Computed values

| crystal | theory | remark | Ti-N distance in the transition state (breaking bond) [Å] | N-H distance in the transition state (forming bond) [Å] | magnitude of the transition state's imaginary frequency (rigid slab) [cm-1] | net Bader charge on the adsorbate in the transition state [e] | zero-point correction to the forward barrier [eV] |
|---|---|---|---|---|---|---|---|
| reaction Ti(N(CH3)2)2* + H* → Ti(N(CH3)2)* + HN(CH3)2* on N/Ti-terminated TiN(100) | rev-vdW-DF2 | the saddle is only one stage's, and another may be higher; DFT didn't follow the whole path | 3.68 | 1.03 | 108 | 0.09 | 0.14 |